Simulation summary

We ran r²SCAN+rVV10 on wurtzite GaN with Y on 33.3% of the cation sites ((0001) film at +1% biaxial strain, one quasi-random Ga32Y16N48 cell) and found that its volume per cation is 26.72 Å³, its axial ratio c/a is 1.527, its average internal structural parameter u is 0.3951 and its in-plane film stress, averaged over the two in-plane directions (tensile > 0) is 2.3 GPa. When the antipolar Pbca phase of HfO₂ with Sc substituted on 18.8% of the cation sites and 4.69% of the O sites vacant for charge compensation (relaxed lattice parameters and positions (zero stress), one Hf₂₆Sc₆O₆₁ SQS, no configurational averaging) is calculated with r²SCAN+rVV10, the volume per cation is 32.79 Å³.